| Compound | Symmetry | Case | observed | Method | Result |
|---|---|---|---|---|---|
| Sc3NiCuSi | P21/m | no spin | - | r2SCAN | crystal density 4.50 g/cc; energy of cohesion 4.74 eV/atom; DOS at the Fermi level 0.78 per eV per atom |
| monoclinic In3GaBr4 | Pm | - | - | r²SCAN+rVV10 | crystal density 5.07 g/cc; energy above the convex hull of competing phases 39 meV atom⁻¹; energy of cohesion 2.80 eV/atom |
| tetragonal PdCuBe2 | P4/mmm | non-spin-polarized | - | r2SCAN | crystal density 7.50 g/cc; energy of cohesion 4.21 eV/atom; DOS at the Fermi level 0.26 per eV per atom |
| Li2SiF6 | P42/m | - | Li2SiF6 (hexagonal, P321): density 2.8 g/cm³ | r2SCAN | crystal density 2.60 g/cc; energy above the convex hull of competing phases 52 meV atom⁻¹; energy of cohesion 4.79 eV/atom |
| SrPb2(PF6)F5 | P1 | - | - | LDA | crystal density 5.40 g/cc |
| Sb2O2(SO4) | C2 | - | Sb2O2(SO4) (phase not stated): density 4.89 g/cm³ (listed as specific gravity) | PBE | crystal density 3.84 g/cc; energy above the convex hull of competing phases 10 meV atom⁻¹; energy of cohesion 4.32 eV/atom |
| K2AgAs | Cmcm | - | - | PBE | crystal density 3.51 g/cc; energy above the convex hull of competing phases -34 meV atom⁻¹; energy of cohesion 2.22 eV/atom |
| tetragonal LuSb2O4Br | P4/mmm | - | - | r2SCAN | crystal density 7.29 g/cc; energy above the convex hull of competing phases -19 meV atom⁻¹; energy of cohesion 4.89 eV/atom |